Computed values

Crystal  Symmetry  Case  Functional  Remark  Energy of cleavage [J/m²]
graphite (carbon)  P6_3/mmc, no. 194  2D sheet, 3 monolayers  optB88-vdW  doubtful  0.51